1. (10-11) barium metatantalate surface (space group P-31m): r2SCAN ionization potential 7.26 eV
2. (0 1 0) silicon monotelluride surface (space group Cmc2_1): r2SCAN+rVV10 ionization potential 4.70 eV
3. (0001) AlSbO3 surface (space group R-3): r2SCAN+rVV10 ionization potential 5.39 eV
4. K2C2O4 (space group Pbam), (111) surface: r2SCAN+rVV10 ionization potential 5.14 eV
5. (1 0 0) Cu2CdSiSe2S2 surface (space group C2): r2SCAN ionization potential 5.03 eV
6. Tb2Ti2O7 (space group Fd-3m), (110) surface: r2SCAN (remark: 4f levels left out) ionization potential 5.92 eV
7. (1 1 0) InGa2AlO6 surface (space group C2/c): r2SCAN ionization potential 6.96 eV
8. (1 1 0) MgZnS2 surface (space group Pna2_1): r2SCAN ionization potential 6.74 eV